[HSE06-D3(BJ)//r2SCAN+rVV10] α-quartz SiO2(0001) with 9.7 geminal silanols per nm², reaction O-H* + SiMe3(NMe2) → O-SiMe3* + HNMe2 (first ligand exchange), 1.44 nm² cell (remark: not checked against measurements): energy of adsorption before reaction, with negative values for bound states = -0.78 eV, E_rxn (separated products vs. separated reactants) = -0.87 eV, reaction energy excluding product desorption (separated reactants to adsorbed products) = -1.21 eV, product desorption energy = 0.33 eV
[rev-vdW-DF2//r2SCAN+rVV10] otherwise H-covered Si(001)-2×1 with rebonded SB steps, reaction SiCl4(g) → SiCl3* + Cl* (dissociative adsorption) at the two atoms of the upper terrace's last dimer (bare Si and bare Si), 4.73 nm² cell (remark: not checked against measurements): energy of adsorption before reaction, with negative values for bound states = -0.40 eV, product energy referenced to the separated reactants = -2.34 eV